{"formula": "AlxMo1−xN (x = 0.938)", "sg": "P63mc", "case": "random-alloy phase", "xc": "DFT-HSE06", "theoretical band gap [eV]": 1.9}
{"formula": "GdTaxNb1−xO4 (x = 0.25)", "sg": "C2/c", "case": "random-alloy phase", "xc": "DFT-HSE06", "theoretical band gap [eV]": 5.3}
{"formula": "ferroelectric lithium niobate", "sg": "R3c", "xc": "DFT-r2SCAN", "theoretical band gap [eV]": 4.0, "lab value": "band gap = 4.0 eV (approximate)"}
{"formula": "Hf0.25Zr0.75Se3", "sg": "P21/m", "case": "random alloy", "xc": "DFT-HSE06", "theoretical band gap [eV]": 1.0}